DFT results

Task: estimate the r2SCAN meta-GGA result for Zr2Pd3Au (space group P4mm, no. 99).
Answer: E_f -0.80 eV/atom